DFT results

| compound | space group | system | method | remark | result |
|---|---|---|---|---|---|
| clean Ta-terminated θ-TaN(0001) surface with an adsorbed Rh_5 cluster | - | energetically preferred 3D or upright adsorption geometry | DFT (PBEsol) | - | min. d(Rh–Rh), intracluster 2.53 Å; minimum distance to surface Ta atoms 2.45 Å; sum of the Bader charges of the cluster atoms -2.80 e; sum of the Hirshfeld spin moments of the cluster atoms 0.0 μ_B; adhesion energy relative to the free cluster frozen in its supported geometry (positive = bound) 20.53 eV |
| Ga_Al in γ-TiAl(110) (Al termination, depth 5.5 Å) | - | planes indexed using the cell with four atoms | RPBE on rescaled rev-vdW-DF2 geometries | the same calculation in rev-vdW-DF2 missed its lab check on pure metals | substitution energy E<sub>sub</sub> with GaH<sub>3</sub> gas minus 3/2 H<sub>2</sub> as the Ga reservoir and solid Al as the Al reservoir -1.25 eV |
| Pt | Fm-3m, no. 225 | Li substituting for Pt at the (111) coherent twin boundary | DFT (r2SCAN) | this method missed its lab check | Δγ per 1% of sites (dilute random solution estimate) -2.4 mJ/m² |
| gaseous InH2Et | - | name: ethyldihydridoindium | B2GP-PLYP-D3(BJ)//ωB97X-D3(BJ) | not checked against measurements | first vertical ionization energy 9.22 eV; adiabatic ionization energy 8.14 eV; EA_v 0.09 eV; electron affinity E(optimized neutral) − E(optimized anion) 0.38 eV; vertical electron detachment energy of the anion 1.05 eV |
| gaseous InH3(OH2) | - | name: aquatrihydridoindium | binary-encounter-Bethe (BEB) theory on Hartree-Fock orbitals with an ωB97M-V threshold | not checked against measurements | total ionisation cross section σ<sub>ion</sub> for 10 eV electrons 0.00477 Å²; total ionisation cross section σ<sub>ion</sub> for 12 eV electrons 0.730 Å²; total ionisation cross section σ<sub>ion</sub> for 15 eV electrons 1.79 Å²; total ionisation cross section σ<sub>ion</sub> for 20 eV electrons 3.41 Å²; total ionisation cross section σ<sub>ion</sub> for 30 eV electrons 5.57 Å²; total ionisation cross section σ<sub>ion</sub> for 50 eV electrons 7.41 Å² |
| Cu<sub>2</sub>O(100) with 5.6 bridging OH per 100 Å² (model for the native oxide on copper) | - | reaction O-H* + AlMe2(OiPr) → O-AlMe(OiPr)* + CH4 (AlMe2(OiPr) = isopropoxodimethylaluminium), supercell area 1.43 nm², p<sub>gas</sub> = 10 Pa | transition-state theory on r²SCAN+rVV10 | this method missed its lab check on sticking probabilities; includes a rearrangement of the surface; with estimated vibrations | log10 of the site-normalized net reaction rate in s⁻¹ at 150 °C, with competing channels neglected 4.3; log10 of the site-normalized net reaction rate in s⁻¹ at 250 °C, with competing channels neglected 4.3; log10 of the site-normalized net reaction rate in s⁻¹ at 350 °C, with competing channels neglected 4.3; log10 of the site-normalized net reaction rate in s⁻¹ at 450 °C, with competing channels neglected 4.2 |
| monoclinic HfO<sub>2</sub> | P2<sub>1</sub>/c, no. 14 | Va<sub>O</sub>-Mg<sub>Hf</sub> complex, charge +1, spin 1/2, on the O site with 3 Hf at a mean 2.08 Å, about C1 symmetry, nucleus: Mg with 6 O at 2.07 to 2.18 Å, part of the defect, 2.18 Å from the atom with the most spin | r²SCAN on HSE06 geometries | this charge is never the stable one; the isotropic part lacks core polarization | ²⁵Mg isotropic hyperfine coupling constant 2.40 MHz; ²⁵Mg axial hyperfine parameter b (A∥ = a + 2b) -0.27 MHz |
| anatase TiO2 with 4 Hf for Ti in 8 formula units | - | one quasi-random cell, stress-free, space group P21 | r²SCAN+rVV10 | not checked against measurements | mean distance between hafnium and its coordinating neighbours 2.058 Å; effective number of neighbours coordinating hafnium 5.9; mean distance between titanium and its coordinating neighbours 1.961 Å; effective number of neighbours coordinating titanium 5.9 |